compound & system & method & remark & result \\
\hline
α-cristobalite SiO2(101) with 2.4 OSiMe3 and 2.4 OH per nm² & Sn atom (bonded to 4 Cl, and to O of the surface) of intact adsorbed SnCl4, coverage 0.61 per nm² & PBEsol ΔSCF on r2SCAN+rVV10 geometries & not checked against measurements; one of several forms of this termination; less sure, as electrons probably drifted into a level that the hole pulls down & ΔEB(Sn 3d5/2) relative to Sn bound to 4 Cl in SnCl4(g) -1.83 eV \\
(10-10)-oriented AlN whose outermost Al atoms each carry one NH2 and whose outermost N atoms each carry one H & Sn atom (in C6H18N3Sn; bonded to 3 N, and to 2 N of the surface) of the adsorbed product of the step N-H* + Sn(NMe2)4 → N-Sn(NMe2)3* + HNMe2, coverage 1.08 per nm² & PBEsol ΔSCF on r2SCAN+rVV10 geometries & not checked against measurements; the product may have lower forms & chemical shift of the Sn 3d5/2 binding energy relative to Sn bonded to 4 N in gaseous Sn(NMe2)4 -1.75 eV \\